Computed values

In3BP2Sb2 (Cm)
functional: PET-MAD-S 1.6+D3(BJ) (machine-learned potential)
energy of formation: 0.05 eV per atom

CeFe2Al3 (P6/mmm)
functional: DFT (PBEsol)
remark: not the ground state
energy of formation: -0.28 eV per atom

InGa5BAs7 (R3m)
functional: PET-OMAD-S (machine-learned potential)
energy of formation: -0.14 eV per atom

PtTlSe (C2/m)
functional: DFT (PBEsol)
energy of formation: -0.29 eV per atom

UGa (Cmmm), started as Cmcm
functional: DFT-LDA
remark: doubtful
energy of formation: 0.11 eV per atom

Nb15Ga (Pm-3m)
functional: DFT (PBEsol)
energy of formation: -0.04 eV per atom

MnRu5Sn6 (C2/m)
functional: r2SCAN+rVV10
energy of formation: -0.11 eV per atom

Ga2Al2AsSb3 (C2)
functional: MACE-MPA-0 (machine-learned potential)
energy of formation: -0.21 eV per atom

Sc4CoAu2Ga (R-3m)
functional: r2SCAN meta-GGA
energy of formation: -0.63 eV per atom

Zr8Cr (I4/mmm)
functional: r2SCAN meta-GGA
energy of formation: 0.19 eV per atom

SrMnZnAs (P4/nmm)
functional: r2SCAN meta-GGA
remark: doubtful: it includes the strain energy of another functional's geometry
energy of formation: -0.42 eV per atom

CsKCa2Sb2 (P4mm)
functional: RPA@r2SCAN
energy of formation: -0.94 eV per atom

LiBrF6 (R-3m)
functional: r2SCAN meta-GGA
energy of formation: -1.35 eV per atom

molybdenum dioxide (Pa-3)
functional: RPA@r2SCAN
energy of formation: -1.72 eV per atom
lab value: MoO2 (P21/c): formation enthalpy -588.9 kJ/mol (298 K)

Ga2AlPSe3 (Cm)
functional: DFT (PBEsol)
energy of formation: -0.58 eV per atom

Pd2Ni (P-3m1)
functional: HSE06 hybrid DFT
remark: doubtful: it includes the strain energy of another functional's geometry
energy of formation: -0.27 eV per atom

Ta3Ru3Cu4 (P3m1)
functional: MACE-MPA-0 (machine-learned potential)
energy of formation: 0.25 eV per atom

ScCu4Cd (F-43m)
functional: HSE06 hybrid DFT
energy of formation: -0.24 eV per atom

CrAlF6 (R-3)
functional: DFT (PBEsol)
energy of formation: -3.08 eV per atom

Au2CuZrTe4 (I-42m)
functional: r2SCAN+SOC
energy of formation: -0.24 eV per atom

Be2CdHgSe4 (I-42m)
functional: PET-OMAD-S (machine-learned potential)
energy of formation: -0.53 eV per atom

In2GaTe2S (P4mm)
functional: LAK
remark: doubtful: it includes the strain energy of another functional's geometry
energy of formation: -0.17 eV per atom

Mn2W3Sn (Cmmm)
functional: PET-OMat-S (machine-learned potential)
energy of formation: 0.26 eV per atom

Mo3C2 (Cmcm)
functional: DFT-LDA
remark: doubtful: it includes the strain energy of another functional's geometry
energy of formation: -0.13 eV per atom
lab value: Mo3C2 (phase not stated): formation enthalpy -64 kJ/mol

Mg4RhCu2Ag (R-3m)
functional: SevenNet-0 (machine-learned potential)
energy of formation: -0.25 eV per atom

sodium tin trichloride (Pm)
functional: r2SCAN meta-GGA
energy of formation: -1.46 eV per atom

La2In2Ge2O (I4/mmm)
functional: HSE06 hybrid DFT
energy of formation: -0.87 eV per atom

HfW2C2 (R-3m)
functional: MS-PBEl
remark: doubtful: it includes the strain energy of another functional's geometry
energy of formation: -0.35 eV per atom

Ti2VMo2 (R-3m)
functional: PET-OMAD-S (machine-learned potential)
energy of formation: -0.10 eV per atom

MgCo2AsP (I4mm)
functional: HSE06 hybrid DFT
energy of formation: -0.24 eV per atom

Sr2IrCu (R3m)
functional: r2SCAN meta-GGA
energy of formation: -0.21 eV per atom

CaBiSe2F (P4/nmm)
functional: AM05
remark: doubtful: it includes the strain energy of another functional's geometry
energy of formation: -1.77 eV per atom